Computed values

1. Ru₄Nb₃Zr (space group Pmmm, orthorhombic): r2SCAN zirconium site moment -0.04 μ_B
2. Zn₁₆CoZr₂ (space group R3m, rhombohedral): r2SCAN cobalt site moment 1.67 μ_B
3. GaPdBa₂ (space group R3m, rhombohedral): r2SCAN+rVV10 palladium site moment 0.07 μ_B, gallium site moment 0.07 μ_B
4. MnCuSe₂ (space group P4̄m2, tetragonal): r2SCAN copper site moment -0.21 μ_B, manganese site moment 4.06 μ_B, selenium site moment -0.10 μ_B
5. MnTeF₂ (space group R3̄m, rhombohedral): r2SCAN+U+rVV10 manganese site moment 4.26 μ_B, fluorine site moment 0.09 μ_B
6. Fe₂₅La₂P₁₂ (space group Pbam, orthorhombic): r2SCAN lanthanum site moment -0.04 μ_B
7. Co(BC4N4)2·2H2O (space group C2): r2SCAN+rVV10 cobalt site moment 2.59 μ_B
8. PuFeK₂O₆ (space group Fm3̄m, cubic): r2SCAN+U iron site moment 3.92 μ_B, plutonium site moment 1.47 μ_B
9. GaBa₂Si (space group P2₁/m, monoclinic): r2SCAN gallium site moment 0.08 μ_B
10. Rb3Sc3PaTe8 (space group R-3m): r2SCAN+rVV10 protactinium site moment 1.05 μ_B
11. PuIn₂KI₆ (space group R3, rhombohedral): r2SCAN+U plutonium site moment 4.93 μ_B
12. Na2FeGeS4 (space group I-4): r2SCAN iron site moment 3.30 μ_B, sulfur site moment 0.06 μ_B
13. PtCo₂ (space group I4/mmm, tetragonal): r2SCAN cobalt site moment 2.06 μ_B, platinum site moment 0.33 μ_B
14. BaUTe4 (space group C2/m): r2SCAN+rVV10 uranium site moment 2.35 μ_B
15. TiNpBaO₆ (space group P3̄1c, trigonal): r2SCAN+U neptunium site moment 1.05 μ_B, oxygen site moment -0.05 μ_B
16. HfPu₂Rb₂Se₆ (space group C2/m, monoclinic): r2SCAN+rVV10 plutonium site moment 4.81 μ_B